Calculated properties

| Crystal | Space group | Case | Theory | Remark | Result |
|---|---|---|---|---|---|
| PdCu4 | C2/m | - | DFT-PBEsol | - | DOS within ~0.4 eV of EF 0.327 states/eV per atom |
| TaCuGa2 | P4/mmm | - | vdW-DF-cx | - | DOS within ~0.4 eV of EF 0.239 states/eV per atom |
| Fe3Ge | Pm-3m | Cr_Fe, 1 in 24 | r²SCAN+rVV10 | - | DOS within ~0.4 eV of EF 0.455 states/eV per atom; spin polarization P close to the Fermi level -4.88 %; total spin moment ms of the cell 59.61 μB; largest atomic spin magnetic moment 2.731 μB |
| Nb2Pt3S6Se4 | P3m1 | Pt_S× (site 3 of 6), 45-atom cell | optB88-vdW | - | DOS within ~0.4 eV of EF 0.333 states/eV per atom |
| Co5Ga3Sn2 | P21/m | neutral Sn vacancy (8-fold site), 40-atom cell | DFT-PBEsol | doubtful: it relaxed to a cell whose proportions differ from the given one's by over 8% | DOS within ~0.4 eV of EF 1.089 states/eV per atom; spin polarization P close to the Fermi level -17.06 %; total spin moment ms of the cell 5.543 μB; largest atomic spin magnetic moment 0.993 μB |
| Mg4Pt4ZnIn3 | P-43m | - | PBEsol+SOC | - | DOS within ~0.4 eV of EF 0.415 states/eV per atom |
| TiNi6Ge | P4/mmm | Fe_Ni (next to 8 Ni and 4 Ti), 1 in 24 | DFT-r2SCAN | - | DOS within ~0.4 eV of EF 0.531 states/eV per atom; spin polarization P close to the Fermi level -19.21 %; total spin moment ms of the cell 3.03 μB; largest atomic spin magnetic moment 2.643 μB |
| Y2Pt2Sn | P4/mbm | Ag substituting for Pt, 1 in 12 | DFT-PBEsol | - | DOS within ~0.4 eV of EF 0.511 states/eV per atom |
| Mg2Sc3MnS8 | R-3m | Bi_Mg, 1 in 4 | DFT-HSE06 | - | DOS within ~0.4 eV of EF 0.109 states/eV per atom; spin polarization P close to the Fermi level 94.65 %; total spin moment ms of the cell 9 μB; largest atomic spin magnetic moment 4.503 μB |
| Zr6NO | R32 | S substituting for O, 1 in 4 | vdW-DF3-opt2 | - | DOS within ~0.4 eV of EF 0.750 states/eV per atom |
| Mn2Fe4CoNi4Pd | Pmm2 | - | DFT-HSE06 | - | DOS within ~0.4 eV of EF 0.332 states/eV per atom; spin polarization P close to the Fermi level -37.92 %; largest atomic spin magnetic moment 3.966 μB |
| La4OsRhFe2Si8 | Cm | - | SG4 | - | DOS within ~0.4 eV of EF 0.538 states/eV per atom |
| A15 V3Pt | Pm-3n | Fe_Pt, 1 in 8 | DFT-PBEsol | - | DOS within ~0.4 eV of EF 1.172 states/eV per atom |
| IrCo2Ga | F-43m | Au_Co (next to 4 Co and 4 Ir), 1 in 16 | DFT (LDA) | - | DOS within ~0.4 eV of EF 1.205 states/eV per atom; spin polarization P close to the Fermi level -58.53 %; total spin moment ms of the cell 22.79 μB; largest atomic spin magnetic moment 1.629 μB |
| TiNbAu | P4/nmm | neutral Nb-on-Ti antisite, 24-atom cell | DFT-r2SCAN | - | DOS within ~0.4 eV of EF 0.848 states/eV per atom |
| PtTe2 (platinum ditelluride) | P-3m1 | Nb_Pt, 11.1% Nb | DFT-r2SCAN | - | DOS within ~0.4 eV of EF 0.375 states/eV per atom |
| Zr2PdAl3 | P6_3/mmc | Li_Pd, 1 in 6 | r²SCAN+D3(BJ)-ATM+SOC | - | DOS within ~0.4 eV of EF 0.793 states/eV per atom |
| Au9AgIn2 | P4/mmm | Pd_Au (site 2 of 4), 1 in 18 | DFT-PBEsol | - | DOS within ~0.4 eV of EF 0.316 states/eV per atom |
| YZr3Al8 | R3m | - | SG4 | - | DOS within ~0.4 eV of EF 0.403 states/eV per atom |
| tistarite (titanium(III) oxide) | - | Mn_Ti, 1 in 16 | HSE12s | doubtful: the cells may be in different spin or electronic states, so their differences needn't come from the stated change | DOS within ~0.4 eV of EF 0.000 states/eV per atom |
| Zr6IrSb2 | P31m | V_Sb×, 27-atom cell | DFT (LDA) | - | DOS within ~0.4 eV of EF 0.995 states/eV per atom |
| RhPdIn2 | P4/mmm | Pd_In×, 32-atom cell | DFT-PBEsol | - | DOS within ~0.4 eV of EF 0.436 states/eV per atom |
| ordered LuSe0.5S0.5 | P4/mmm | - | DFT-HSE06 | - | DOS within ~0.4 eV of EF 0.353 states/eV per atom; alloy formation enthalpy from the Fm-3m parent compounds LuS and LuSe 28.14 meV per atom |
| HfTa2VC3 | R3m | Hf_V×, 28-atom cell | DFT-HSE06 | - | DOS within ~0.4 eV of EF 0.385 states/eV per atom |
| FeMnAl2 | P4/mmm | Zn substituting for Fe, 1 in 8 | DFT-PBEsol | - | DOS within ~0.4 eV of EF 0.820 states/eV per atom; spin polarization P close to the Fermi level -26.64 %; total spin moment ms of the cell 16.88 μB; largest atomic spin magnetic moment 2.409 μB |
| AuCu3 | P63/mmc | neutral Cu vacancy, 24-atom cell | DFT-HSE06 | - | DOS within ~0.4 eV of EF 0.232 states/eV per atom |
| Ge2MnSe4 | R-3m | Al_Mn, 1 in 4 | BEEF-vdW | doubtful: it relaxed to a cell whose proportions differ from the given one's by over 8% | DOS within ~0.4 eV of EF 0.298 states/eV per atom; spin polarization P close to the Fermi level 27.60 %; total spin moment ms of the cell 9.096 μB; largest atomic spin magnetic moment 3.314 μB |
| Ta4WCr | P4/mmm | neutral W-on-Cr antisite, 24-atom cell | r²SCAN+rVV10 | - | DOS within ~0.4 eV of EF 0.965 states/eV per atom |
| Ta2Si (ditantalum silicide) | I4/mcm | Mg_Si, 25% Mg | v2-sregTM | - | DOS within ~0.4 eV of EF 0.610 states/eV per atom |
| TaNb2Al | P4/mmm | Mo_Ta, 1 in 8 | optB88-vdW | - | DOS within ~0.4 eV of EF 0.728 states/eV per atom |
| In2AlSb3 | Pmmn | F_i×, 24-atom cell | HSE12s | - | DOS within ~0.4 eV of EF 0.286 states/eV per atom |
| MgPd6Zn5 | Cmmm | Mg_Zn× (site 3 of 3), 36-atom cell | BEEF-vdW | - | DOS within ~0.4 eV of EF 0.267 states/eV per atom |